When an O atom (bonded to 2 In and 2 Zn; 3.83 Å from the defect) at interstitial H (charge -1; as a hydroxyl; nearest metals Zn at 2.4 Å, Ga at 2.4 Å, Zn at 2.4 Å, Zn at 2.7 Å and Ga at 3.1 Å) in In-Ga-Zn oxide (amorphous, 2:1:3 metal atomic ratio) is calculated with DFT (r2SCAN) (remark: not checked against measurements; a learned potential made the glass; it may ionize in a larger cell; metals trap two of the electrons, and in HSE06 such forms are almost never as stable as charge +1; without the cell's charged background, about 0.2 eV higher per unit of positive charge; with the core hole its sign may differ), the O 1s XPS binding energy shift (initial-state approximation) referenced to the mean of all O sites in the defect-free film is -0.35 eV and the defect-induced initial-state shift in the O 1s binding energy of the same atom is -0.10 eV.

When heavily Sc-doped ZnO (P6₃mc) at a doping level of 5.9×10²⁰ cm⁻³ (1.39% of Zn replaced) (neutral dopants on a regular lattice, r2SCAN cell of the dopant-free crystal, SOC off) is calculated with LAK on r2SCAN geometries (remark: the same calculation in HSE06 missed its lab check), the m*$_{opt}$ ∥ c (undoped host, rigid bands, same n) is 0.389 m0 and the m$_{opt}$,⊥c (undoped host, RBA, matched electron concentration) is 0.403 m0.

When platinum in place of an tantalum atom in amorphous Ta$_{75}$Si$_{25}$ (averaged over sites) is calculated with PBEsol on r2SCAN geometries (remark: not checked against measurements; a learned potential made the glass), the E$_{sub}$ with μ_Pt and μ_Ta set to the bulk elements is -1.08 eV.

When a Fe$_{Ga}$-Ge$_{Ga}$ pair in beta-gallium(III) oxide (C2/m, no. 12) (charge 0, spin 2, on the Ga site with 4 O at a mean 1.84 Å and the Ga site with 6 O at a mean 2.00 Å, about C1 symmetry, nucleus: Ga with 4 O at 1.81 to 1.86 Å, 3.36 Å from the atom with the most spin) is calculated with hybrid DFT (HSE06), the e²qQ/h for ⁶⁹Ga is 18.2 MHz, the quadrupolar asymmetry parameter η$_Q$ is 0.09, the spin density integrated over the atom's Voronoi cell is 0.005 electrons, the l = 0 projected spin population in the atom's PAW sphere is 0.002 electrons, the integrated p spin density inside the atomic PAW sphere is 0.003 electrons and the N$_d$↑ − N$_d$↓ in the atom's PAW sphere is 0.001 electrons.

We ran rev-vdW-DF2 on an ordered monolayer of the phosphonic acid C18H39O3P (R-PO(OH)2 → RPO3H* + ½ H2, R = octadecyl) on bare Al(111) (remark: this kind of calculation missed its lab check) and found that its coverage Γ of lowest E per molecule (tested at 3.63, 4.15 and 4.84) is 3.63 molecules/nm².

We ran DD-PBE0 on interstitial hydrogen in amorphous SnO$_2$ (mean of the samples) (remark: a learned potential made the glass; not checked against measurements; some of its traps are shallow in r2SCAN, and may ionise in a larger cell) and found that its defect level +1/-1 below E$_C$ (positive = below the CBM), with each charge state at its minimum-energy site is -0.32 eV.

When a Ge dangling bond (backed by two Ge and one Si) near the interface of SiO2 on relaxed Si0.25Ge0.75(001) (0.5 Å into the Si0.25Ge0.75 from interface 2, total charge 0, reaction: Ge• + H2O → Ge-OH + H) is calculated with r2SCAN+rVV10 (remark: one path at one site in one model; the bonds that change differ from those named; the released atom ends up bonded, not free; may include a change elsewhere in the stack; not checked against measurements), the saddle-point energy relative to the neutral dangling bond and H$_2$O at infinite separation is 0.62 eV and the FS energy referenced to the separated reactants, neutral dangling bond and gas-phase H$_2$O is -0.14 eV.

We ran G0W0@ωB97X-D3(BJ)//ωB97X-D3(BJ) on gaseous Fe(CO)2 (name: dicarbonyliron) (remark: not checked against measurements) and found that its electron binding energy of occupied level 1, numbered downward from the highest with degenerate levels taken together is 6.2 eV, its electron binding energy of occupied level 2, numbered downward from the highest with degenerate levels taken together is 7.3 eV, its electron binding energy of occupied level 3, numbered downward from the highest with degenerate levels taken together is 7.8 eV, its electron binding energy of occupied level 4, numbered downward from the highest with degenerate levels taken together is 9.0 eV, its electron binding energy of occupied level 5, numbered downward from the highest with degenerate levels taken together is 10.2 eV and its electron binding energy of occupied level 6, numbered downward from the highest with degenerate levels taken together is 14.4 eV.

We ran harmonic transition-state theory on RPBE//rev-vdW-DF2 on the reaction Co(cyclo[C(CHCH3)CHCHCHCH])(EtCp)* → Co(EtCp)* + cyclo[C(CHCH3)CHCHCHCH]* on Co/Si-terminated CoSi2(110) and found that its 200 °C forward rate constant, log10(k/s⁻¹) is 9.1, its 300 °C forward rate constant, log10(k/s⁻¹) is 9.9, its 400 °C forward rate constant, log10(k/s⁻¹) is 10.5 and its log10 of the site-normalized backward rate constant in s⁻¹ at unit coverages, 300 °C is -9.6.

We ran PBE0-D3(BJ)//ωB97X-D3(BJ) on the gas-phase ligand exchange Ta(CH3)3Br2 + Al(CH3)3 → Ta(CH3)4Br + Al(CH3)2Br (remark: not checked against measurements) and found that its heat of reaction ΔH at 298 K is 19.8 kJ/mol.

When an As$_{B}$-Be$_{B}$ pair in cubic boron arsenide (charge +1, atom: B with 4 As at 2.05 to 2.07 Å, 3.5 Å from the defect) is calculated with HSE06 ΔSCF on r2SCAN geometries (remark: such values missed their lab check, which had only other elements; one k-point can split like atoms by about 0.3 eV), the B 1s core-level shift relative to the perfect crystal is 0.59 eV.

When Zn on Ga's site next to interstitial Be in wurtzite GaN (P63mc) (charge +1, atom: Zn with 4 N at 1.91 to 2.16 Å and 1 Be at 2.23 Å, part of the defect) is calculated with r2SCAN ΔSCF (remark: such values missed their lab check, which had only other elements), the Zn 2p XPS chemical shift vs. Zn on the Ga site (q = -1) is 1.57 eV, the Zn 2p initial-state CLS vs. Zn_Ga (q = -1) is 1.70 eV and the final-state contribution to the Zn 2p core-level shift relative to Zn on the Ga site in charge state -1 is -0.13 eV.

We ran HSE06 on r2SCAN geometries on a Zn atom (bonded to 4 O; 2.96 Å from the defect) at an O vacancy (charge +2; the missing O was bonded to 2 Ga and 1 Zn; nearest metals Ga at 1.6 Å, Ga at 2.0 Å, Zn at 2.0 Å, Zn at 3.0 Å and Zn at 3.4 Å) in gallium zinc oxide (amorphous, 1 Ga per 1 Zn) (remark: such values missed their lab check; a learned potential made the glass; includes a lasting rearrangement of the glass) and found that its ⁶⁷Zn NQCC (C_Q) is 20.9 MHz.

When an Al$_{Mg}$-N$_{O}$ pair in magnesium oxide (charge +1, spin 1/2, about C2v symmetry, nucleus: Al with 5 O at 1.95 to 1.99 Å and 1 N at 1.98 Å, part of the defect, 1.98 Å from the atom with the most spin) is calculated with r2SCAN on HSE06 geometries (remark: the isotropic part lacks core polarization), the ²⁷Al Fermi contact coupling A$_{iso}$ is -26.1 MHz and the axial part b of the aluminum-27 hyperfine interaction (A∥ = A$_{iso}$ + 2b) is 0.48 MHz.

When interstitial C paired with interstitial O in rhodium metal (Fm$\bar{3}$m, no. 225) (supercell size: 108 sites) is calculated with DFT (r2SCAN) (remark: not checked against measurements; may not be converged with the cell's size; only an order of magnitude, with no vibrational entropy), the common logarithm of the equilibrium pair formation constant at 100 °C (pairs over the product of unbound solutes, each normalised per host atom, at infinite dilution) is 1.4 and the common logarithm of the equilibrium pair formation constant at 400 °C (pairs over the product of unbound solutes, each normalised per host atom, at infinite dilution) is 1.3.

When gaseous ScCl2(OiPr) (name: dichloro(isopropoxo)scandium) is calculated with G0W0@ωB97X-D3(BJ)//ωB97X-D3(BJ) (remark: not checked against measurements), the electron binding energy of occupied level 1, numbered downward from the highest with degenerate levels taken together is 10.9 eV, the electron binding energy of occupied level 2, numbered downward from the highest with degenerate levels taken together is 11.2 eV, the electron binding energy of occupied level 3, numbered downward from the highest with degenerate levels taken together is 11.5 eV, the electron binding energy of occupied level 4, numbered downward from the highest with degenerate levels taken together is 11.6 eV, the electron binding energy of occupied level 5, numbered downward from the highest with degenerate levels taken together is 11.7 eV and the electron binding energy of occupied level 6, numbered downward from the highest with degenerate levels taken together is 12.2 eV.

When a Co$_{Ti}$ center in tetragonal STO (0 charge state, S = 1/2, symmetry close to C1) is calculated with DD-PBE0 on HSE06 geometries (remark: some of the distortion may be the host's own), the combined contribution of all cobalt atoms to the net spin magnetisation is 0.92 electrons, the combined contribution of all oxygen atoms to the net spin magnetisation is 0.09 electrons, the combined contribution of all strontium atoms to the net spin magnetisation is 0.01 electrons and the combined contribution of all titanium atoms to the net spin magnetisation is -0.01 electrons.

When a regular Ge-Ge bond with added F near the interface of GeO2 on Ge(001) (1.1 Å into the Ge from interface 1) is calculated with hybrid DFT (HSE06) (remark: one site in one model; not checked against measurements), the defect binding energy (positive if binding is favorable) relative to F_i placed 7.5 Å inside the Ge, with the Fermi energy at the VBM of Ge is 0.94 eV, the binding energy E$_b$ vs. F_i located 7.5 Å into the Ge (E$_F$ at mid-gap of Ge, positive = bound) is 0.55 eV and the binding energy relative to interstitial F at a depth of 7.5 Å in the Ge (positive if bound) with the Fermi level at the Ge conduction band minimum is 0.55 eV.

We ran r2SCAN+rVV10 on a gain peak (mostly the C-C stretch of CH3 bonded to C) in the infrared difference spectrum (after less before, reacting groups only, field normal to the surface, 20 cm-1 line width) of the step O-HfCl3* + tBuOH → O-HfCl2(OtBu)* + HCl (earlier: HfCl4 binds at O-H and loses Cl as HCl) on α-cristobalite SiO2(101) with 4.9 single silanols per nm² (1.6 nm² cell) (remark: such values missed their lab check in r2SCAN+rVV10; the product may have lower forms) and found that its harmonic frequency is 1263 1/cm.

We ran CCSD(T)//ωB97X-D3(BJ) on Nb(CH=CH2)Cl$_4$ + e⁻ → NbCl$_4$ + C$_2$H$_3$⁺ + 2e⁻ (gas phase, electron impact) (remark: not checked against measurements; some of this molecule's thresholds have a large triples correction) and found that its thermochemical threshold E$_{th}$(0 K) is 10.69 eV.

We ran PBE0-D3(BJ)/SMD//B3LYP-D4 on the cleavage of the Si–O bond by H$_3$PO$_4$ in water for the Si(OH)F$_2$-OSiH$_3$ cluster model of SiO$_2$ (no further explicit waters, etchant at 1 mol/L, associative path) (remark: this method missed its lab check) and found that its relative Gibbs energy of the pre-reactive complex (25 °C, separated reactants as zero) is 11.7 kJ/mol, its activation free energy from the separated reactants to the first transition state (Si–O bond formation) at 25 °C is 30.3 kJ/mol, its Gibbs free energy of the first intermediate (adduct) relative to the separated reactants at 25 °C is 24.3 kJ/mol, its Gibbs free energy of the second transition state (H transfer) relative to the separated reactants at 25 °C is 50.6 kJ/mol, its Gibbs free energy of the second intermediate (adduct) relative to the separated reactants at 25 °C is 49.8 kJ/mol and its G$_{rel}$ of the 3rd TS (Si-O bond-breaking step, T = 25 °C, zero at isolated reactants) is 53.9 kJ/mol.

When the etch step *Ga + *AsH + HF(g) + NH3(g) → *Ga-F + *AsH-H + NH3(g) (HF splitting its H-F bond over Ga and AsH, with NH3 as the proton's relay) on GaAs(110), with one OH on each top Ga and one H on each top As (1.35 nm² cell) is calculated with ωB97M-V//r2SCAN+rVV10 (remark: not checked against measurements; other bonds change too; the surface is metastable, as it has a lower form), the ΔE$_r$ from isolated reactants to desorbed products is 0.97 eV and the ΔE from separated reactants to adsorbed products, prior to desorption is 0.32 eV.

We ran LDA on r2SCAN+rVV10 geometries on a nonpolar o-phase (Pbcn) Hf$_{0.5}$Zr$_{0.5}$O$_2$ (101) film with 8 layers of metal ions and vacuum on both sides (indices in the a, b, c = 4.9, 5.7, 5.2 Å setting, Hf/Zr alternating plane by plane, after adsorption of 2 H$_2$O per side per 41 Å² cell) (remark: not checked against measurements; it may have no barrier to the lower form; sensitive to the arrangement of H; only metastable) and found that its vacuum-level difference ΔE$_{vac}$ between the two sides (absolute value) is 0.12 eV.

We ran PBEsol on r2SCAN geometries on one impact of a neutral 35 eV Ar atom on initially bare Si(100), with buckled dimers (p(2×2)), after adding 13.5 F per nm² (incident along the normal, aimed at a point 0.1 Å from the highest Si atom, on a line that passes 1.30 Å from F 0.8 Å above the top and 1.50 Å from F 0.6 Å above the top, slab at 0 K, at the moment of the greatest force on the projectile) (remark: not checked against measurements; one trajectory, not a mean) and found that its potential energy change ΔE$_{pot}$ from the resting slab and far-off projectile is 17.35 eV.